First-principles data

Task: estimate the HSE06 on r2SCAN geometries result for a Ga atom (bonded to 4 O; 3.54 Å from the defect) at an O vacancy holding one H (charge -1; as H on metal; the missing O was bonded to 1 In, 1 Ga and 2 Zn; nearest metals Zn at 1.8 Å, In at 2.0 Å, Ga at 2.2 Å, Zn at 2.3 Å and In at 3.4 Å) in InGaZnO4 quenched into the amorphous state at 270 K ps⁻¹ (remark: such values missed their lab check; a learned potential made the glass; it may ionize in a larger cell; metals trap two of the electrons, and in HSE06 such forms are almost never as stable as charge +1; includes a lasting rearrangement of the glass).
Answer: ⁷¹Ga quadrupolar coupling constant C_Q -24.2 MHz

Q: What does HSE06 ΔSCF give for a C atom (bonded to 1 F at 1.43 Å and 3 Si at 1.89 to 1.91 Å; bonded to the added F; 0.7 Å into the 4H-SiC from the interface at the C face (000-1) of 4H-SiC) at a C dangling bond (backed by three Si) with added F (charge 0; at the interface at the C face (000-1) of 4H-SiC) in a stack of SiO2 on the {0001} faces of 4H-SiC (structural model 3) (remark: atoms' shifts narrowly missed their lab check; one small model of the interface)?
A: The C 1s core-level shift relative to the same atom in the defect-free structure is 1.79 eV.

Task: estimate the DD-r2SCAN result for the V(C)-V(C) complex in 4H-silicon carbide (C(h) and C(k) sites, total magnetization 0 μ_B (q = +2) and 1 μ_B (q = +1)) (remark: such values missed their lab check).
Answer: ΔE_rel at q = +2, initial geometry q = +1 0.54 eV, Huang–Rhys S of the final charge state +2 after a vertical transition at the geometry of charge state +1 12, ħΩ (charge +2, +2/+1 configuration coordinate) 41 meV, ΔE_rel at q = +1, initial geometry q = +2 0.57 eV, Huang–Rhys S of the final charge state +1 after a vertical transition at the geometry of charge state +2 12 and ħΩ (charge +1, +2/+1 configuration coordinate) 44 meV

Task: estimate the a collision-limit estimate on ωB97M-V//PBE0-D3(BJ) result for the gas-phase reaction [NbCl5]2 → 2 NbCl5 (remark: not checked against measurements; at the collision or kT/h limit).
Answer: log10(k∞,max/s⁻¹) at 300 °C 13.1

Q: What does HSE06 ΔSCF on r2SCAN+rVV10 geometries give for a Ru atom (in C8H8O2Ru; bonded to 6 C, and to N of the surface) of the adsorbed product of the step Ru(chd)(CO)3 → Ru(chd)(CO)2* + CO (chd = 1,3-cyclohexadiene) on β-Si3N4(0001) (6.0 NH2/nm², 6.0 NH/nm²) (surface concentration Γ = 0.67 nm⁻²) (remark: its lab check passed, but had no case like this; its calibration, in a metal, may not carry over; the product may have lower forms; less sure for a transition metal in a compound)?
A: The Ru 3d5/2 core-level binding energy (CLBE, from the surface's pre-adsorption vacuum level, aligned to one measured peak) is 284.89 eV.

Task: estimate the r2SCAN ΔSCF on HSE06 geometries result for a Si atom (bonded to 4 O at 1.60 to 1.62 Å; 4.0 Å from the defect's centre; 2.4 Å into the amorphous SiO2 from the interface) at interstitial H (charge -1; 0.6 Å into the amorphous SiO2 from the interface) in a stack of SiO2 on (111)-oriented Si (remark: atoms' shifts narrowly missed their lab check; one small model of the interface; a lower structure may be missing; the frozen core made Si's shifts 12% too large in test molecules).
Answer: Si 2p core-level shift relative to the same atom in the defect-free structure -0.38 eV

Task: estimate the r2SCAN+rVV10 result for a single Cu adatom on a single pseudomorphic layer of Co on Ru(0001) (remark: not checked against measurements; a lower site may have been missed; the program warned about an electronic state; the added element's arrangement is assumed).
Answer: activation energy for adatom hopping along the easiest direction 0.110 eV

Q: What does ωB97X-D3(BJ) give for gaseous [(AlH3)2]⁺ (doublet, cation of: aluminium trihydride dimer)?
A: The r(Al-Al) is 2.520 angstrom and the minimum interatomic separation between Al and H is 1.555 angstrom.

Task: estimate the r²SCAN result for interstitial Ni in wurtzite BeO (P63mc) (remark: a lower state may be missing).
Answer: μ_Ni in the PAW sphere at defect charge state q = +3 0.83 μ_B, μ_Ni in the PAW sphere at defect charge state q = +2 1.55 μ_B, μ_Ni in the PAW sphere at defect charge state q = +1 0.88 μ_B and μ_Ni in the PAW sphere at defect charge state q = -1 0.05 μ_B

Q: What does r2SCAN+rVV10//PBE0-D3(BJ) give for the gas-phase reaction Al(C2H5)2(EtCp) → Al(cyclo[C(CH2)CHCHCHCH])(C2H5)2 + CH3 (remark: not checked against measurements)?
A: The enthalpy of reaction at 298 K is 280.8 kJ mol⁻¹.

Task: estimate the r2SCAN-D4//ωB97X-D3(BJ) result for the reactant complex of the gas-phase reaction MoO2Br2 + SiH3OH → MoO2(OSiH3)Br + HBr (singlet; second reactant: a molecular model of a lone silanol, in its smallest model; surface modeled: silica) (remark: not checked against measurements).
Answer: ΔH_298 with respect to the isolated reactants -26.9 kJ mol⁻¹

Q: What does ωB97M-V//PBE0-D3(BJ) give for the gas-phase reaction TiCl3(OEt) → TiHCl3 + MeCHO (remark: not checked against measurements)?
A: The enthalpy of reaction at 298 K is 244.3 kJ mol⁻¹, the reaction Gibbs free energy at 298 K and 1 bar is 196 kJ mol⁻¹, the reaction Gibbs free energy at 500 K and 1 bar is 160 kJ mol⁻¹ and the reaction Gibbs free energy at 700 K and 1 bar is 124 kJ mol⁻¹.

Q: What does RPBE give for the S(Al) defect in CsCl-type nickel monoaluminide (remark: not checked against measurements)?
A: The principal value of the isotropic elastic dipole tensor, P (positive = expansive) is 1.3 eV.

Task: estimate the LAK on r2SCAN geometries result for a Ga atom (bonded to 4 O; 3.59 Å from the defect) at an O vacancy (charge +2; the missing O was bonded to 2 Ga and 1 Zn; nearest metals Zn at 1.9 Å, Ga at 2.2 Å, Zn at 2.5 Å, Zn at 2.6 Å and Ga at 2.9 Å) in non-crystalline In–Ga–Zn oxide with [In]:[Ga]:[Zn] = 1:1:2 (remark: such values missed their lab check; a learned potential made the glass; includes a lasting rearrangement of the glass).
Answer: ⁷¹Ga quadrupolar coupling constant C_Q 12.3 MHz

Task: estimate the HSE result for the Mg(Si)-N(O) complex in alpha-quartz silica (P3221, #154) (charge +1, spin 1, about C1 symmetry, nucleus: Mg with 4 O at 1.84 to 2.19 Å, part of the defect, 3.49 Å from the atom with the most spin) (remark: the isotropic part lacks core polarization).
Answer: A_iso(²⁵Mg) 0.10 MHz and magnesium-25 anisotropic HFCC b defined by A∥ = a_iso + 2b -0.10 MHz

Task: estimate the harmonic transition-state theory on RPBE//rev-vdW-DF2 result for SiH2Br* → SiH2* + Br* on the Si-terminated C54-TiSi2(111) surface.
Answer: log10 k_f(200 °C) in s⁻¹ 11.8, log10 k_f(300 °C) in s⁻¹ 11.9, log10 k_f(400 °C) in s⁻¹ 12.0 and log₁₀(k_−1/s⁻¹), reverse step, per site with θ = 1 for each reacting adsorbate, T = 300 °C 11.4

Q: What does harmonic transition-state theory on RPBE//rev-vdW-DF2 give for the reaction PH2* → PH* + H* on Si-terminated IrSi(011) (axes b < a < c)?
A: The log10 k_f(200 °C) in s⁻¹ is 7.2, the log10 k_f(300 °C) in s⁻¹ is 8.3, the log10 k_f(400 °C) in s⁻¹ is 9.0 and the log₁₀(k_−1/s⁻¹), reverse step, per site with θ = 1 for each reacting adsorbate, T = 300 °C is 7.1.

Q: What does optB88-vdW//rev-vdW-DF2 give for SiClCH3* dissociation to CH3* and SiCl* on the silicon-terminated hexagonal MoSi2(10-11) surface (remark: the same calculation in rev-vdW-DF2 missed its lab check)?
A: The activation energy from the adsorbed reactant is 1.23 eV.

Q: What does ωB97M-V//r2SCAN+rVV10 give for the reaction Ge-H* + SiH3(NiPr2) → Ge-SiH3* + HNiPr2 (ligand exchange on a hydrogen-ended surface) on Ge(100)-(2×1) with H-Ge-Ge-H surface dimers (surface cell area 1.28 nm²) (remark: not checked against measurements)?
A: The adsorption energy before reaction (negative if bound) is -0.56 eV, the ΔE_rxn from the separated reactants to the separated products is -0.09 eV, the pre-desorption reaction energy, from separated reactants to adsorbed products is -0.43 eV and the energy of desorption of the gaseous product is 0.34 eV.

Q: What does r2SCAN + T-matrix and Boltzmann transport give for Ta on Hf's site in monoclinic HfO2 (P21/c) (charge +1, no free-carrier scattering, 1e20 defects/cm³, averaged over directions) (remark: this method missed its lab check on dopants that give free carriers; the change in the bonds probably reaches beyond the atoms calculated; the host's anharmonic force constants fit less well than usual)?
A: The κ_L (300 K, defect mass perturbation only) is 13.0 W/m-K.

Task: estimate the r2SCAN + dilute-defect thermodynamics result for palladium monosilicide (Pnma, #62) (0.2 at% Pd above stoichiometry) (remark: this method missed its lab check on diffusion in compounds).
Answer: effective diffusion activation energy, Si vacancy mechanism, c direction, 300 °C, including vacancy formation and migration 1.11 eV, apparent activation energy for diffusion parallel to c by the Pd interstitial mechanism at 300 °C, formation and migration energies combined 2.82 eV and apparent activation energy for diffusion parallel to c by the Si interstitial mechanism at 300 °C, formation and migration energies combined 4.12 eV

Task: estimate the HSE06 on r2SCAN geometries result for an O atom (bonded to 1 In, 1 Ga and 1 Zn; 2.67 Å from the defect) at interstitial H (charge -1; as H on metal; nearest metals In at 1.8 Å, In at 2.1 Å, Zn at 2.5 Å, Ga at 2.5 Å and Zn at 3.2 Å) in amorphous In-Ga-Zn oxide (In:Ga:Zn = 4:2:3) (remark: such values missed their lab check; a learned potential made the glass; usually not the lowest form at this charge).
Answer: electric quadrupole coupling constant C_Q of the O-17 nucleus 6.11 MHz

Q: What does GGA-PBEsol give for polar orthorhombic (Pca21) HfO2 with Ca on 3.12% of the cation sites and compensating vacancies on 1.56% of the O sites (coherent with the (001) plane of the polar phase at -3% biaxial strain, in its own most stable orientation, one SQS supercell (Hf31CaO63)) (remark: not checked against measurements)?
A: The shortest axis of the pseudocubic unit cell is 4.870 angstrom, the length of the middle pseudocubic axis is 5.075 angstrom and the longest pseudocubic lattice parameter is 5.292 angstrom.

Q: What does ωB97X-D3(BJ) give for the reactant complex of the gas-phase reaction Mo(cyclo[CH2CHCHCHCHCHCH])(CO)2 + B(OH)(OSiH3)2 → MoH(cyclo[CH2CHCHCHCHCHCH])(OB(OSiH3)2)(CO)2 (singlet; second reactant: a molecular model of boron's hydroxyl; surface modeled: silica)?
A: The interatomic distance R(H-O) for the bond cleaved during the reaction is 0.96 angstrom, the Mayer bond order (MBO) of the H–O bond cleaved during the reaction is 0.91, the distance between the Mo and H atoms that become bonded in the reaction is 4.95 angstrom, the Mayer bond order (MBO) of the Mo–H bond created during the reaction is 0.00, the distance between the Mo and O atoms that become bonded in the reaction is 4.16 angstrom and the Mayer bond order (MBO) of the Mo–O bond created during the reaction is 0.00.

Q: What does r2SCAN+rVV10//rev-vdW-DF2 give for the surface reaction Mo(HCl)(NH)Cl2(ads) → Mo(NH)Cl2(ads) + HCl(ads) on Mo/N-terminated β-Mo2N(001) (remark: the same calculation in rev-vdW-DF2 missed its lab check)?
A: The activation energy from the adsorbed reactant is 0.41 eV.

Q: What does r2SCAN+rVV10 give for the silicon (111) surface, fully chlorine-terminated with one Cl per top Si atom, after adsorbing 1.7 Cl per nm² (surface unit cell of 1.15 nm²) (remark: a rebuilt layer, which a real surface needn't reach; from a provisional projection)?
A: The back-bond strength as mean ICOHP before modification, Si–Si bonds that stay intact at surface Si bonding to 1 added Cl is -5.52 eV and the mean ICOHP of remaining silicon–silicon back bonds after the modification at surface Si attached to 1 added Cl is -5.71 eV.

Task: estimate the r2SCAN on HSE06 geometries result for the Ga(N) defect in hexagonal gallium nitride (charge +1, spin 3/2, about C3v symmetry, nucleus: Ga with 4 N at 1.92 to 1.96 Å, 4.94 Å from the atom with the most spin, mean of 3 alike) (remark: the isotropic part lacks core polarization; in a test radical the isotropic part was over 25% off the all-electron value).
Answer: isotropic hyperfine parameter a(⁶⁹Ga) 8.40 MHz and axial hyperfine coupling constant b of ⁶⁹Ga (with A∥ = a + 2b) 1.51 MHz

Task: estimate the r2SCAN+rVV10 result for one Ir adatom on free-standing monolayer h-BN with a four-atom hole (one N and its three neighbours) whose 6 rim atoms are replaced by O (remark: this method missed its lab check).
Answer: adsorption energy at the most stable site, relative to the isolated atom (positive = bound) 0.77 eV, transition-state energy for penetration relative to the free atom 0.19 eV, formation energy at the most stable site, referenced to bulk Ir 6.82 eV, energy of the penetration transition state referenced to bulk Ir 7.77 eV, relative energy of the deepest site (zero: adatom on pristine sheet) 0.30 eV and energy difference between the penetration transition state and an adatom on the pristine sheet, positive if the transition state is higher 1.25 eV

Q: What does r²SCAN give for an O atom (bonded to 1 In and 2 Zn; 3.81 Å from the defect) at interstitial H (charge -1; as a hydroxyl; nearest metals Ga at 2.4 Å, In at 2.6 Å, In at 2.7 Å, In at 3.2 Å and In at 3.2 Å) in non-crystalline In–Ga–Zn oxide with [In]:[Ga]:[Zn] = 2:2:1 (remark: such values missed their lab check; a learned potential made the glass; metals trap two of the electrons, and in HSE06 such forms are almost never as stable as charge +1; includes a lasting rearrangement of the glass)?
A: The electric quadrupole coupling constant C_Q of the O-17 nucleus is 4.06 MHz and the asymmetry parameter η of the electric field gradient tensor is 0.80.

Task: estimate the HSE06-D3(BJ)//r2SCAN+rVV10 result for the reaction Al(OCH3)* + F* + CH3OH(g) → Al(OCH3)2* + HF(g) at a top Al atom (originally bonded to 3 F and 3 O) on fluorinated α-Al2O3(0001), with 10.2 F per nm² (in a rebuilt form of the surface, 1.37 nm² cell) (remark: not checked against measurements; the starting site has a lower form; the surface has many rebuilt forms, and lower ones may exist).
Answer: reaction energy of ligand uptake -0.21 eV

Task: estimate the r2SCAN+rVV10 result for a free-standing (001) slab of monoclinic (P21/c) Hf0.5Zr0.5O2 with 6 cation layers (Hf and Zr ordered on alternating planes, unpassivated) (remark: this method missed its lab check).
Answer: percent change in the distance between cation planes 1 and 2 with respect to the bulk (counting from the side with the higher vacuum level) 1.6 %, percent change in the distance between cation planes 2 and 3 with respect to the bulk (counting from the side with the higher vacuum level) 1.3 %, percent change in the distance between cation planes 3 and 4 with respect to the bulk (counting from the side with the higher vacuum level) 1.0 %, percent change in the distance between cation planes 4 and 5 with respect to the bulk (counting from the side with the higher vacuum level) 1.3 % and percent change in the distance between cation planes 5 and 6 with respect to the bulk (counting from the side with the higher vacuum level) 1.6 %

Q: What does HISS give for a Si dangling bond (backed by two Si and one O) with added NH2 near the interface of HfO2/SiO2 on Si(001) (0.6 Å beneath the top (001) surface of Si in contact with SiO2, interface 1) (remark: one site in one model; the site was built around H, so may be tight; a lower structure may be missing; not checked against measurements)?
A: The NH2-radical binding energy (bound if >0), q = 0 before and after binding is 4.00 eV, the binding energy (positive if bound) relative to a free NH2 radical (Fermi level at the VBM of Si) is 3.50 eV, the binding energy (positive if bound) relative to a free NH2 radical (Fermi level at mid-gap of Si) is 4.00 eV and the binding energy (positive if bound) relative to a free NH2 radical (Fermi level at the CBM of Si) is 4.00 eV.